amorphous oxide of In and Ga in the atomic ratio 2:1, In atom (with a share of the trapped electrons; neighbours O at 2.09, 2.14, 2.17 and 2.37 Å; nearest metal Ga at 2.91 Å; 1.74 Å from the defect) at an O vacancy (charge 0; the missing O was bonded to 1 In and 2 Ga; nearest metals In at 1.7 Å, Ga at 1.8 Å, Ga at 2.5 Å, Ga at 3.3 Å and In at 3.4 Å)
functional: DFT-r2SCAN
remark: a learned potential made the glass; includes a lasting rearrangement of the glass
n$_{s}$(defect) − n$_{s}$(no defect) within the same atom's sphere: 0.10

SiH$_{2}$Br$_{2}$ on Mo(110)
functional: detailed balance with unit sticking on RPBE//rev-vdW-DF2
remark: the same calculation in rev-vdW-DF2 missed its lab check on binding energies; some starts fell apart, so it may be short-lived
log10 k$_{des}$ (s⁻¹) at 200 °C: -0.5
log10 k$_{des}$ (s⁻¹) at 300 °C: 2.5
log10 k$_{des}$ (s⁻¹) at 400 °C: 4.5

SiCl$_{4}$(a) → SiCl$_{3}$(a) + Cl(a) on the Si-terminated (10-12) face of NbSi$_{2}$
functional: harmonic transition-state theory on optB88-vdW//rev-vdW-DF2
remark: the same calculation in rev-vdW-DF2 missed its lab check on barriers
lg(k$_{fwd}$/s⁻¹) at 200 °C: 7.1
lg(k$_{fwd}$/s⁻¹) at 300 °C: 8.0
lg(k$_{fwd}$/s⁻¹) at 400 °C: 8.6
log10 of the reverse rate constant in s⁻¹ at 300 °C, per site at unit coverages: -1.1
log10 of the reaction probability per incident gas molecule at 300 °C: -3.6

Al(CH2CHCH2)(CH3) adsorbed on Al/Rh-terminated RhAl(110)
functional: RPBE//rev-vdW-DF2
remark: the same calculation in rev-vdW-DF2 missed its lab check
E$_{f}$ [reference phases: Al(s), CH$_{4}$(g), H$_{2}$(g)]: 3.18 eV

amorphous oxide of Ga and Zn in the atomic ratio 1:1, O vacancy holding one H (charge 0; as H on metal; the missing O was bonded to 2 Ga and 2 Zn; nearest metals Zn at 1.9 Å, Zn at 2.0 Å, Ga at 2.4 Å, Ga at 2.4 Å and Zn at 3.1 Å)
functional: DFT-HSE06
remark: not checked against measurements; a learned potential made the glass
energy relative to the average of the two neighboring charge states (positive if this form is never stable): 1.51 eV

wurtzite AlN(0001) capacitor with Ru(0001) electrodes under short-circuit boundary conditions, 10 cation planes thick, hcp Ru strained to fit the film, abrupt single-domain model
functional: r2SCAN+rVV10
remark: not checked against measurements
principal strain ε$_{min}$ of the electrode constrained to the film lattice (negative if compressive): -0.5 %
major principal strain imposed on the electrode to fit the film (positive in tension): -0.5 %

zinc blende GaN doped with 50% Y on the cation sites, fully relaxed Ga$_{24}$Y$_{24}$N$_{48}$ supercell, one special quasi-random structure
functional: DFT-r2SCAN
remark: not checked against measurements
ΔE vs. wurtzite (B4): 134.6 meV per formula unit

indium and niobium co-doped tetragonal-phase ZrO$_{2}$ (P42/nmc), at 6.25% and 6.25% of cation sites, respectively, fully relaxed Zr$_{28}$In$_{2}$Nb$_{2}$O$_{64}$ supercell, one special quasi-random structure
functional: HSE06 on r2SCAN+rVV10 geometries
remark: not checked against measurements
calculated electronic band gap (counting any defect levels): 4.85 eV

(101) face of alpha-cristobalite SiO$_{2}$ carrying 4.9 hydroxyls per square nanometre as single silanols, O atom (bonded to O and Si of the surface) of adsorbed atomic O, 0.61 nm⁻² coverage
functional: HSE06 ΔSCF on r2SCAN+rVV10 geometries
remark: not checked against measurements; at best metastable, as a reacted form is lower; a bond of the surface opens; less sure, as electrons probably drifted into a level that the hole pulls down
oxygen 1s core-electron binding energy shift (ΔCEBE) from O bonded to 2 H in gaseous H$_{2}$O: -0.90 eV

non-crystalline InGaZnO$_{4}$, In atom (neighbours O at 2.12, 2.15, 2.16, 2.20 and 2.28 Å; nearest metal Ga at 3.19 Å; 2.05 Å from the defect) at an O vacancy (charge +1; the missing O was bonded to 3 In; nearest metals In at 1.9 Å, In at 2.0 Å, In at 2.2 Å, Zn at 3.1 Å and In at 3.2 Å)
functional: HSE06 on r2SCAN geometries
remark: a learned potential made the glass; it may ionize in a larger cell; this form is never the stable one in HSE06
atomic s spin population ρ$_{s}$ in the PAW sphere: 0.013 electrons
p spin population ρ$_{p}$ inside the atom's PAW sphere: 0.009 electrons
spin-up minus spin-down d occupation in the atom's PAW sphere: 0.006 electrons

cubic platinum (space group Fm-3m), isolated [111] nanowire with a diameter of 0.44 nm, made, periodic cell containing 7 atoms
functional: DFT-PBEsol
remark: not checked against measurements
formation energy per atom relative to the parent bulk crystal at 0 K: 2.239 eV atom⁻¹
excess energy per unit nominal surface area at 0 K: 2.65 J/m2

the reaction Ru(Me-amd)(CO)* → Ru(CO)* + Me-amd* on Ru(0001) precovered with 9.8 O per nm², 1.02 nm² cell, Me-amd: N,N'-dimethylacetamidinate
functional: r2SCAN+rVV10//rev-vdW-DF2
remark: this method puts whole depositions too far uphill
reaction energy with each species adsorbed separately: -0.06 eV

free-standing (110) slab of tetragonal (P42/nmc) Hf$_{0.5}$Zr$_{0.5}$O$_{2}$ with 4 cation layers, indexed on a 3.6 × 3.6 × 5.2 Å cell, Hf and Zr in alternate planes, in-plane lattice relaxed, with areas as cut, bare, held to its symmetry
functional: one-shot HSE06 on r2SCAN+rVV10 orbitals and geometries
remark: this method missed its lab check; keeps its phase only while its symmetry is held; the k-mesh can miss a band edge
mean bulk-based ionization potential (IP) of the top and bottom surfaces: 9.08 eV

an interstitial O2 molecule in amorphous In-Zn oxide (In:Zn = 2:1), at a site beside a void where it rests at charge 0 as a triplet O2 molecule, with O bonded to no metal, and O bonded to no metal
functional: DFT-HSE06
remark: a learned potential made the glass; not checked against measurements, and a related check on crystals missed; one site in one model
transition level (2−/0) below E$_{c}$: 0.50 eV
acceptor level (−/0) below E$_{c}$: 0.80 eV
double acceptor level (2−/−) below E$_{c}$: 0.20 eV

free-standing (101) slab of tetragonal (P42/nmc) HfO$_{2}$ with 6 cation layers, indexed on a 3.6 × 3.6 × 5.2 Å cell, bare, doped with 1 Si for Hf per 45 Å² cell, dopants in the outermost cation layer
functional: r2SCAN on r2SCAN+rVV10 geometries
remark: not checked against measurements; the doped film is only metastable
ΔE$_{sol}$ (reactant α-cristobalite, product m-HfO$_{2}$): 0.666 eV per Si
change in vacuum-level offset upon doping (face nearer the dopants minus far face): 0.14 eV

gaseous RuMeF, name: fluoro(methyl)ruthenium
functional: ωB97X-D3(BJ)
r(Ru-C): 2.075 angstrom
r(Ru-F): 1.916 angstrom
∠C–Ru–F: 165 °

scandium-doped Hf$_{0.5}$Zr$_{0.5}$O$_{2}$ in the polar Pca2_1 phase, Sc on 12.5% of cation sites with compensating V_O on 3.12% of O sites, (001) film, 0% biaxial strain, one Hf$_{14}$Zr$_{14}$Sc$_{4}$O$_{62}$ SQS
functional: DFT-r2SCAN
remark: not checked against measurements
lattice parameter a: 5.235 angstrom
b-axis lattice constant: 5.054 angstrom
c: 5.096 angstrom

bare Co(0001), C atom (in CH3; bonded to 3 H, and to 3 Co of the surface) of the adsorbed product of the step SiMe3* → SiMe2* + Me* (earlier: SiMe3(NMe2) dissociates at its bond to NMe2), coverage 1.19 per nm²
functional: r2SCAN on r2SCAN+rVV10 geometries
remark: the product may have lower forms
net Bader charge of the carbon atom in the ground state: -0.53 e
net Bader charge of the core-ionized carbon atom, core-hole charge included: -1.23 e
core-hole-induced increase in the adsorbate's Bader electron count (overestimates CT): 0.70

4H-SiC (space group P63mc), O on C's site next to interstitial H, 4H polytype, charge -1, C1 symmetry, local vibrational mode: the 2nd highest of 4, a bend or wag of H across its bonds to Si and Si
functional: DFT-r2SCAN
harmonic wavenumber shift Δν on substituting ¹⁸O for ¹⁶O at the defect's oxygen site: -2.6 cm-1

elementary step SiCl$_{2}$* → SiCl* + Cl* at the Si/Ti-terminated (0001) surface of Ti$_{5}$Si$_{3}$
functional: RPBE//rev-vdW-DF2
remark: not checked against measurements; the program warned about an electronic state; its magnetic state may differ from rev-vdW-DF2's
reaction energy with each species adsorbed separately: -0.66 eV

an antiparallel bilayer of HfSe2 midway between AbC AcB and AbC BaC stacking, at +2% biaxial strain, sites lettered from the bottom, anions in capitals
functional: HSE06-D3(BJ) on r2SCAN+rVV10 geometries
remark: not checked against measurements; sensitive to the layer spacing, which this method didn't relax
energy difference relative to the AbC AcB stacking configuration: 23.29 meV per unit cell

gaseous TaCl4(dmae)⁺, doublet, cation of: tetrachloro(2-dimethylaminoethoxo)tantalum
functional: ωB97X-D3(BJ)
smallest Cl–Ta–N bond angle: 83 °
maximum Cl-Ta-N angle: 173 °
smallest Cl–Ta–O bond angle: 99 °
maximum Cl-Ta-O angle: 151 °
∠N–Ta–O: 74 °

gaseous TeH(OSiMe3)⁻, doublet, anion of: hydrido(trimethylsiloxo)tellurium
functional: ωB97X-D3(BJ)
ZPE: 3.266 eV

cubic tantalum carbide (space group Fm-3m), randomly distributed C vacancies, 2.9 defects per 100 lattice sites, i.e. 6% of the C sublattice
functional: DFT-PBEsol
d$_{min}$(C–C): 3.09 angstrom
smallest separation between any carbon atom and its nearest tantalum neighbour: 2.12 angstrom
d$_{min}$(Ta–Ta): 3.04 angstrom

a-In–Ga–Zn–O with cation ratio In:Ga:Zn = 4:2:3, O atom (bonded to 1 In and 2 Ga; 3.79 Å from the defect) at an O vacancy holding one H (charge -1; as H on metal; the missing O was bonded to 2 In and 1 Zn; nearest metals In at 1.7 Å, In at 2.1 Å, Zn at 2.1 Å, In at 3.4 Å and In at 3.5 Å)
functional: DFT-r2SCAN
remark: not checked against measurements; a learned potential made the glass; metals trap two of the electrons, and in HSE06 such forms are almost never as stable as charge +1; without the cell's charged background, about 0.2 eV higher per unit of positive charge; with the core hole its sign may differ
O 1s binding energy shift in the initial-state approximation, relative to the O mean in the pristine film: 0.45 eV
O 1s binding energy shift in the initial-state approximation, relative to the same atom without the defect: -0.35 eV

a-In–Ga–Zn–O with cation ratio In:Ga:Zn = 2:1:1, O atom (bonded to 1 In and 2 Ga at 1.83 to 2.10 Å), quenched, defect-free, sample ID 3
functional: LAK on r2SCAN geometries
remark: such values missed their lab check; a learned potential made the glass
¹⁷O quadrupolar coupling constant C_Q: 4.62 MHz

fluorinated bixbyite In2O3(111), with 3.4 bridging F per nm², surface In atom (bonded to 5 O; 1.2 Å below the surface's top heavy atom; one of 3 alike)
functional: r2SCAN ΔSCF on r2SCAN+rVV10 geometries
remark: its lab check passed, but had no case like this
E$_{B}$(In 3d5/2) − E$_{B}$(substrate In 3d5/2): 0.16 eV
In 3d5/2 core-level shift excluding final-state screening, relative to the same line of the substrate: 0.06 eV
In 3d5/2 final-state shift vs. the substrate line: 0.10 eV

HF$_{2}$⁻ attack in water that cleaves the Si–O bond of Si(OH)$_{3}$-OGe(OH)$_{3}$ (a molecular model of SiGe oxide), microsolvated by 3 extra waters, 1 mol/L etchant, associative route
functional: ωB97M-V/C-PCM//B3LYP-D4
remark: this method missed its lab check
ΔG$_{RC}$ relative to isolated reactants (T = 25 °C): 5.8 kJ mol⁻¹
relative Gibbs energy of TS1 (Si-F bond forming and H transfer, 25 °C, separated reactants taken as zero): 42.3 kJ mol⁻¹
ΔG for forming the first intermediate, an adduct, from the separate reactants at 25 °C: 13.9 kJ mol⁻¹
Gibbs energy ΔG of transition state 2 (transfer of hydrogen) relative to the infinitely separated reactants at 25 °C: 30.6 kJ mol⁻¹
Gibbs free energy of the second intermediate (adduct) relative to the separated reactants at 25 °C: 25.0 kJ mol⁻¹
Gibbs free energy of TS3 (Si-O bond cleavage) relative to the separated reactants at 25 °C: 29.9 kJ mol⁻¹

loss of one H atom from adsorbed CH$_{2}$CHCH$_{2}$ to the Ir(111) surface, leaving CH$_{2}$CHCH* and H*
functional: optB88-vdW//rev-vdW-DF2
remark: the same calculation in rev-vdW-DF2 missed its lab check
activation energy from the adsorbed reactant: 0.59 eV

initially bare Ni(100), after adsorbing 8.3 N per nm², reaction N(g) → N(surface), 0.96 nm² cell
functional: r2SCAN+rVV10
remark: this method missed its lab check; its electronic state is in doubt
average reaction energy from zero to this coverage: -5.82 eV

unsupported (10-10) nanosheet of 6 cation layers taken from the wurtzite polymorph of AlN (P6_3mc), 2×1 supercell, 4 H$_{2}$O adsorbed on each surface per 31 Å² cell
functional: one-shot HSE06 on r2SCAN+rVV10 orbitals and geometries
remark: the same calculation in r2SCAN+rVV10 missed its lab check
γ$_{surf}$ (mean of both faces, relative to the crystal and free H2O at 0 K): -2.32 J/m2
adsorption energy per H$_{2}$O relative to the bare film (negative if favorable): -2.252 eV

antipolar Pbca phase of HfO$_{2}$ with Y substituted on 6.25% of the cation sites and 1.56% of the O sites vacant for charge compensation, fully relaxed Hf$_{30}$Y$_{2}$O$_{63}$ supercell, one special quasi-random structure
functional: DFT (LDA)
remark: not checked against measurements
relative energy (polar Pca2_1 phase = 0): -9.9 meV per formula unit